Calculated properties

[LDA] orthorhombic AgCoF4 [Cmmm, no. 65]: largest local magnetic moment (spin contribution) = 2.651 Bohr magnetons
[r²SCAN] orthorhombic FeMn2Si2 [Immm, no. 71]: density ρ = 5.842 g cm⁻³, mean NN distance = 2.350 angstrom, lattice parameter a = 3.756 angstrom, b = 4.941 angstrom, c-axis length = 6.796 angstrom, avg. NN distance at the Mn site (15 neighbors) = 2.788 angstrom